compound	symmetry	theory	result
ScAg6Al6	Immm	DFT-r2SCAN	hyperbolic window width 0.00 eV; mean interband ε″ (800–2500 nm) 55
Ba2MnGaTe5	Cmc21	r2SCAN+rVV10	absolute local spin moment on Mn including SOC 4.19 μB; total spin magnetic moment with spin-orbit coupling 4.07 μB per formula unit
Hf4TiRu5	P4/mmm	DFT-r2SCAN	N(E_F) 0.19 per eV per atom
Na2LaYS4	P2/m	DFT-r2SCAN	energy above the ground-state hull 12 meV atom⁻¹; atomization energy per atom 4.88 eV/atom; crystal density 3.46 g/cm^3